Simulation summary

Calculations on tetragonal BaGaIr (space group P4/nmm) with r2SCAN+rVV10 yield an iridium electric field gradient (Vzz) of 26.6 ×10²¹ V/m² and an electric field gradient asymmetry η at the iridium nucleus of 0.00.

Calculations on RhPt2Cu5 (space group I4/mmm) with r²SCAN yield a platinum electric field gradient (Vzz) of -3.66 ×10²¹ V/m² and an electric field gradient asymmetry η at the platinum nucleus of 0.25.

Calculations on orthorhombic Au2Zn9Zr3 (space group Immm) with r²SCAN yield a gold electric field gradient (Vzz) of -14.3 ×10²¹ V/m², an electric field gradient asymmetry η at the gold nucleus of 0.16, an unsigned quadrupole coupling constant (QCC) of Au of 189 MHz and a position of the highest-frequency peak in the gold NQR spectrum of 94.8 MHz.

With r²SCAN, we obtain for La5Os2O12 (space group C2/m) an osmium electric field gradient (Vzz) of -39.0 ×10²¹ V/m², an electric field gradient asymmetry η at the osmium nucleus of 0.88, an unsigned quadrupole coupling constant (QCC) of Os of 812 MHz and a position of the highest-frequency peak in the osmium NQR spectrum of 455 MHz.

Calculations on hexagonal FePt3 (space group P63/mmc) with r²SCAN yield a platinum electric field gradient (Vzz) of 4.00 ×10²¹ V/m² and an electric field gradient asymmetry η at the platinum nucleus of 0.56.

With r²SCAN, we obtain for tetragonal Hf2Pt2Zr (space group P4/mbm) a platinum electric field gradient (Vzz) of 38.2 ×10²¹ V/m² and an electric field gradient asymmetry η at the platinum nucleus of 0.12.

With r²SCAN, we obtain for Y2IrPdC (space group P4/mmm) an iridium electric field gradient (Vzz) of -75.7 ×10²¹ V/m², an electric field gradient asymmetry η at the iridium nucleus of 0.00, an unsigned quadrupole coupling constant (QCC) of Ir of 1494 MHz and a position of the highest-frequency peak in the iridium NQR spectrum of 747 MHz.

With r²SCAN, we obtain for La3Y4Ag (space group P4/mmm) a silver electric field gradient (Vzz) of -0.57 ×10²¹ V/m².

Calculations on Sc3RuPt2 (space group P-3m1) with r²SCAN yield a platinum electric field gradient (Vzz) of 0.54 ×10²¹ V/m² and an electric field gradient asymmetry η at the platinum nucleus of 0.00.

Calculations on tetragonal Fe5IrNi2 (space group I4/mmm) with r²SCAN yield a nickel electric field gradient (Vzz) of 2.45 ×10²¹ V/m², an iridium electric field gradient (Vzz) of -3.77 ×10²¹ V/m² and an electric field gradient asymmetry η at the iridium nucleus of 0.00.

With r²SCAN, we obtain for rhombohedral BaCuGa4Pt2 (space group R-3m) a platinum electric field gradient (Vzz) of 6.56 ×10²¹ V/m² and an electric field gradient asymmetry η at the platinum nucleus of 0.00.

Calculations on tetragonal IrNiPtTa (space group I-4m2) with r²SCAN yield a platinum electric field gradient (Vzz) of 10.4 ×10²¹ V/m² and an electric field gradient asymmetry η at the platinum nucleus of 0.00.